| crystal | symmetry | system | functional | remark | result |
|---|---|---|---|---|---|
| C3Ta2Zr | No. 71 | neutral carbon-site vacancy (site 2 of 2), supercell size: 30 atoms, reference: pure elements | PET-OMAD-S (machine-learned potential) | - | defect formation energy 0.86 eV |
| alpha-tungstia | No. 130 | (100) face, 13.4 Å thick layer | BLYP | - | ionization potential 8.49 eV |
| MgNbO6Ta | No. 113 | neutral magnesium-on-tantalum antisite defect, periodic cell with 36 atoms | PBEsol | doubtful: the moment doesn't fit the electron count, so bands are partly filled on this k-mesh | total spin moment per cell 1.865 μ_B; largest on-site spin moment 0.350 μ_B |
| Zn3SiGe2N6 | C2/m | - | PBEsol | doubtful | hole effective mass mh* harmonically averaged over directions 0.647 m_e |
| Ga2C3N6 | R-3c | - | PBE+D4 | doubtful: it includes the strain energy of another functional's geometry | formation enthalpy -0.06 eV atom⁻¹ |
| CMoTi | No. 119 | - | PBEsol | - | formation enthalpy -0.44 eV atom⁻¹ |
| ordered Bi2Se1.5Te1.5 | No. 10 | 2D sheet, 2-layer-thick film | PBE+D4 | - | ionization potential 5.24 eV |
| zinc silicon nitride (ZnSiN2) | No. 160 | - | PBE | - | average electron effective mass 0.20 m_e |
| NbS3SeSn | No. 156 | chlorine-on-sulfur substitution (site 1 of 3), 16.7% Cl substitution | PBE+D3(BJ) | - | electronic DOS in a window of about ±0.4 eV centered on the Fermi energy 0.384 states/eV per atom |
| Al6Ga2S3Se3Te2 | No. 156 | - | PET-OMat-S+D3(BJ) (machine-learned potential) | - | K0 31 GPa |
| ordered Sc0.25Ga0.75N | No. 221 | - | PBE | - | ΔH_mix relative to ScN (Fm-3m) and GaN (Fm-3m) 72.00 meV atom⁻¹ |
| C2SiW | No. 160 | (11-20) face, 9.3 Å thick layer | r2SCAN | doubtful: it includes the strain energy of another functional's geometry | γ_surf 2.08 J/m² |
| Co5IrMoW | No. 38 | - | MS2 | doubtful: it includes the strain energy of another functional's geometry | formation enthalpy -0.12 eV atom⁻¹ |
| GeO8Zr3 | No. 121 | tantalum-on-zirconium substitution (4-fold site), substituted fraction x = 1/6 | PBE | doubtful | substitution energy 3.30 eV |
| ordered Sn0.2Si0.3Ge0.5 | No. 5 | carbon-on-germanium substitution (site 2 of 3), 6.67% C substitution | r2SCAN | - | theoretical largest spacing between adjacent energy levels near the Fermi level 0.628 eV; theoretical E_LUMO − E_HOMO 0.628 eV |
| Ni3PdSn4Zr4 | No. 215 | - | PET-OMat-S (machine-learned potential) | - | formation enthalpy -0.70 eV atom⁻¹ |